Calculated properties

At the HSE06 hybrid DFT level, Ba3SrS2H4 in #8 (remark: doubtful: it includes the strain energy of another functional's geometry) shows a mixing energy relative to Ba2SH2 and Sr2SH2 in the P-3m1 structure of 9.801 meV/atom.